Calculated properties

| compound | system | functional | min. Mo-Ru interatomic distance, d_min [angstrom] | net atomic charge of the Mo solute from Bader analysis [e] | dilation normal to the GB plane relative to the clean GB [angstrom] |
|---|---|---|---|---|---|
| Mo at the Σ7 (21-30)[0001] symmetric tilt grain boundary in hcp Ru | substituting for Ru, 3.28 solute atoms per nm² | r²SCAN | 2.64 | 0.81 | 0.02 |